{"formula": "BaSrAg2Sb2Se6", "sg": "Pm", "xc": "MS1", "formation energy referenced to the P21/m phases of BaAgSbSe3 and SrAgSbSe3 [meV/atom]": 2.924}